compound; symmetry; system; functional; average volume per atom [Å³/atom]
InAl3As2P2; Amm2; 1 + 1 superlattice; GFN1-xTB (tight binding); 23
orthorhombic ordered Si0.5Ge0.5; Pmma, #51; 1/1 superlattice; PBEsol; 21